{"formula": "baddeleyite (zirconium dioxide)", "case": "Re-on-Zr substitution (Re_{Zr}), in the q = +3 charge state", "xc": "r2SCAN meta-GGA", "remark": "such values missed their lab check, which had only other elements", "ΔEB(Zr 3d) w.r.t. perfect bulk (initial-state approx., 1 atom, 3.4 Å from defect center) [eV]": 0.65, "ΔEB(Zr 3d) relative to the perfect crystal (initial state, mean of 2 atoms 3.5 Å from the defect centre, 3rd highest value among 3 kinds of site there) [eV]": 0.44, "mean initial-state Zr 3d binding energy shift from the pristine crystal for 2 atoms at 3.5 Å from the defect centre, 2nd highest in value of 3 inequivalent sets there [eV]": 0.54, "initial-state ΔEB(Zr 3d), defective minus perfect crystal, for a single atom 3.5 Å from the defect centre (highest signed value of 3 site types there) [eV]": 0.61, "ΔEB(Zr 3d) w.r.t. perfect bulk (initial-state approx., 1 atom, 3.6 Å from defect center) [eV]": 0.51, "ΔEB(Zr 3d) w.r.t. perfect bulk (initial-state approx., 1 atom, 4.0 Å from defect center) [eV]": 0.69}